Computed values

When Ba4TiNbSn2O12 in I4/mmm is calculated with GGA-PBEsol, the ρ is 6.730 g/cc, the ⟨d$_{NN}$⟩ is 2.186 Å, the a-axis lattice constant is 5.809 Å, the cell length c is 16.37 Å, the average distance from Ti to its 6 nearest neighbors is 2.023 Å and the average distance from Nb to its 6 nearest neighbors is 2.020 Å.
When C49 titanium disilicide is calculated with GGA-PBE, the DOS within ~0.4 eV of E$_F$ is 0.279 states/eV per atom.
We ran GGA-PBE on the rocksalt indium mononitride (110) surface in Fm$\bar{3}$m (21.4 Å thick film) and found that its DOS within ~0.2 eV of E$_F$ is 0.091 states/eV per atom.
We ran GGA-PBEsol on CoNiSi4 in C2/m and found that its DOS within ~0.4 eV of E$_F$ is 0.182 states/eV per atom.
When a neutral S self-interstitial (S$_\text{i}$) in SnZrS$_3$Se in P3m1 (vs. pure elements, 24 atoms/cell) is calculated with optB88-vdW (remark: doubtful: it includes the strain energy of another functional's geometry), the formation energy is 1.1 eV.
We ran GGA-PBE on the (100) surface of EuAl4 in I4/mmm (4.3 Å film) (remark: doubtful) and found that its DOS within ~0.2 eV of E$_F$ is 1.104 states/eV per atom and its spin polarization near E$_F$ is 55.84 %.
When Sb incorporated on the Mg sublattice (next to 1 S and 3 Se) in Mg3SSeTe in P3m1 (site fraction 1/12) is calculated with revPBE (remark: doubtful: it includes the strain energy of another functional's geometry), the substitution energy E$_{sub}$ is 3.7 eV.
When Au$_3$Be$_4$Cd in R3 is calculated with GGA-PBE, the DOS within ~0.4 eV of E$_F$ is 0.209 states/eV per atom.
We ran LDA on a 2D sheet of MoSeTe in Cm (1-layer slab) and found that its ionization energy is 5.2 eV.
When Ir at the Pt position (Ir$_\text{Pt}$) in PtTiSi in F$\bar{4}$3m (substitution level 1/8) is calculated with HSE06 (remark: doubtful), the total spin moment m$_s$ of the cell is 0.249 μB and the largest local magnetic moment (spin contribution) is 0.042 μB.
We ran optB88-vdW on TaHfTe$_4$ in P2/m and found that its DOS within ~0.4 eV of E$_F$ is 0.511 states/eV per atom.
We ran PET-OMAD-S (machine-learned potential) on SnGeO$_4$ in P$\bar{4}$2$_1$m and found that its volume is 11 Å3/atom.
When Si at the Sb position (Si$_\text{Sb}$) (site 3 of 4) in a sheet of SnGeSb$_4$Se$_8$ (12.5% Si substitution) is calculated with LDA (remark: doubtful), the work function is 5.2 eV.
We ran GGA-PBEsol on Zn$_2$SeS in Cm and found that its average distance from Se to its 4 nearest neighbors is 2.424 Å and its average distance from S to its 4 nearest neighbors is 2.341 Å.
When CoCuN4Sr4 in C2/m is calculated with r²SCAN, the a-axis lattice constant is 13.11 Å, the cell length b is 3.833 Å, the cell length c is 7.605 Å, the ρ is 4.814 g/cc, the ⟨d$_{NN}$⟩ is 2.086 Å and the interaxial angle β in the conventional cell is 107.3 degrees.
We ran GGA-PBEsol on Cd$_2$Pt in Fm$\bar{3}$m (remark: doubtful) and found that its DOS within ~0.4 eV of E$_F$ is 0.315 states/eV per atom.